Computed values

Compound & Space group & System & Functional & Remark & Ionisation energy by HSE06 at the most stable face [eV] & Electron affinity by HSE06 [eV] \\
\hline
Ac2MgSiN4 & Pnma & (201) surface & HSE06, as a correction to r2SCAN+rVV10 & - & 3.24 & 1.49 \\
Ra$_{2}$Ba$_{2}$O(O$_{2}$)$_{3}$(001) surface & P4/nmm, No. 129 & - & HSE06, as a correction to r2SCAN & about 0.9 eV less on a face of like energy & 4.50 & 1.39 \\
Hg2(SO4)F2 & C2/c & (20-1) surface & HSE06, as a correction to r2SCAN+rVV10 & - & 8.59 & 5.88 \\
Sr$_{2}$CaONF(001) surface & Pnma, No. 62 & - & HSE06, as a correction to r2SCAN & - & 2.87 & -0.10 \\